cubic AgKGeCl₆ in F-43m / LDA+SOC / frequency of the lowest Γ-point optical mode (negative values denote imaginary frequencies) -124.9 cm-1
orthorhombic Au₂Pd₃Zr in Cmmm, (001) biaxial strain, ε = +2% / HSE06 / frequency of the lowest Γ-point optical mode (negative values denote imaginary frequencies) 71.30 cm-1
orthorhombic BiSbS₃ in Pmn2₁ / rVV10 / frequency of the lowest Γ-point optical mode (negative values denote imaginary frequencies) 15.82 cm-1
tetragonal MgSrSb in I4/mmm / PBEsol / frequency of the lowest Γ-point optical mode (negative values denote imaginary frequencies) 64.21 cm-1
Li2GeN2 in I4/mmm / PET-OMat-S (machine-learned potential) / frequency of the lowest Γ-point optical mode (negative values denote imaginary frequencies) 185.7 cm-1
orthorhombic CTe₂ in Ibam / r2SCAN+D3(BJ) / frequency of the lowest Γ-point optical mode (negative values denote imaginary frequencies) 35.58 cm-1
tetragonal Sn₂CdCuSb₄ in I-4 / r²SCAN / frequency of the lowest Γ-point optical mode (negative values denote imaginary frequencies) 45.17 cm-1
rhombohedral Ni₃CoLu₂ in R-3m / PET-OMat-S (machine-learned potential) / frequency of the lowest Γ-point optical mode (negative values denote imaginary frequencies) 110.8 cm-1
HfZrAl in P63/mmc / HSE06 / frequency of the lowest Γ-point optical mode (negative values denote imaginary frequencies) 82.10 cm-1
Al3BN2P2 in P-4m2, +0.8% biaxial strain in the (001) plane / PET-OMat-S+D3(BJ) (machine-learned potential) / frequency of the lowest Γ-point optical mode (negative values denote imaginary frequencies) 171.3 cm-1
rhombohedral Nb₃BeTa₂ in R-3m / HSE06 / frequency of the lowest Γ-point optical mode (negative values denote imaginary frequencies) -83.21 cm-1
tetragonal AlCuNi₂ in P4/mmm / r²SCAN / frequency of the lowest Γ-point optical mode (negative values denote imaginary frequencies) 184.7 cm-1
8H-ZnS / PBEsol / frequency of the lowest Γ-point optical mode (negative values denote imaginary frequencies) 33.23 cm-1 / orientationally averaged electronic relative permittivity εr,∞ 6.079 / orientationally averaged refractive index in the long-wavelength limit 2.466 / ne − no 0.006; vs experiment: ZnS (ZnS type): electronic permittivity 5.07; ZnS (phase not stated): refractive index 2.3 (approximate); ZnS (wurtzite, P63mc): size of the birefringence 0.004 (single crystal, at 1400 nm)
tetragonal Cd₄SeTe₃ in P4/mmm / HISS / frequency of the lowest Γ-point optical mode (negative values denote imaginary frequencies) -52.87 cm-1
tetragonal CdSiN₂ in I-42d, external pressure of 6 GPa / r²SCAN / frequency of the lowest Γ-point optical mode (negative values denote imaginary frequencies) 131.6 cm-1 / lattice thermal conductivity (κxx + κyy + κzz)/3 at 300 K 29.36 W m-1 K-1 / phonon thermal conductivity κph in the plane normal to c at 300 K 30.44 W m-1 K-1 / c-axis component of the lattice thermal conductivity tensor at 300 K 27.19 W m-1 K-1 / isotopically pure lattice thermal conductivity κ_pure at 300 K, averaged over x, y and z 31.47 W m-1 K-1
Hf5Pt3 in P-4m2, +3% uniaxial strain along [001], other dimensions held / PET-MAD-S 1.6 (machine-learned potential) / frequency of the lowest Γ-point optical mode (negative values denote imaginary frequencies) 48.94 cm-1
trigonal ZrGe₂O₆ in P-31m / MACE-MPA-0 (machine-learned potential) / frequency of the lowest Γ-point optical mode (negative values denote imaginary frequencies) 160.2 cm-1
trigonal SnZrS₂Te₂ in P3m1, [11-20] axis strained by +1.5%, remaining dimensions unchanged / rVV10 / frequency of the lowest Γ-point optical mode (negative values denote imaginary frequencies) 20.17 cm-1
rhombohedral TlLi₂SbBr₆ in R-3 / HSE06 / frequency of the lowest Γ-point optical mode (negative values denote imaginary frequencies) 27.29 cm-1
ZrHf2SSe5 in P3m1 / rVV10 / frequency of the lowest Γ-point optical mode (negative values denote imaginary frequencies) 18.14 cm-1
hexagonal ZnHf₂N in P6₃/mmc, external pressure of 3 GPa / HSE06 / frequency of the lowest Γ-point optical mode (negative values denote imaginary frequencies) 49.16 cm-1
trigonal AlGa₃N₃As in P3m1, [1-100]–[11-20] shear strain: +3.6% / PBEsol / frequency of the lowest Γ-point optical mode (negative values denote imaginary frequencies) 48.72 cm-1
orthorhombic Fe₄Y₂Si₃Ge in Amm2, (001) biaxial strain, ε = -1.2% / r²SCAN / frequency of the lowest Γ-point optical mode (negative values denote imaginary frequencies) 112.5 cm-1
c-BN, uniaxial strain ε = -0.5% along [111] / r²SCAN / frequency of the lowest Γ-point optical mode (negative values denote imaginary frequencies) 1041 cm-1 / lattice thermal conductivity (κxx + κyy + κzz)/3 at 300 K 847.0 W m-1 K-1 / phonon thermal conductivity κph in the plane normal to c at 300 K 835.9 W m-1 K-1 / c-axis component of the lattice thermal conductivity tensor at 300 K 869.0 W m-1 K-1 / isotopically pure lattice thermal conductivity κ_pure at 300 K, averaged over x, y and z 1871 W m-1 K-1; vs experiment: unstrained BN (cubic, F-43m): thermal conductivity 6 W/(cm K) (300 K), thermal conductivity 740 W/(m K) (296 K), thermal conductivity 760 W/(m K) (300 K)